| compound | space group | functional | atomic volume [A^3/atom] |
|---|---|---|---|
| InGa₅Te₃Se₃ | Cm, monoclinic | PET-OMAD-S+D3(BJ) (machine-learned potential) | 25.8 |
| ZrTi₂WC₄ | C2/m, monoclinic | PET-OMat-S (machine-learned potential) | 10.9 |
| NiPd₂Si₄ | C2/m, monoclinic | PBEsol | 14.4 |
| Mg2CdZnO4 | P3m1 | HSE06 | 12.9 |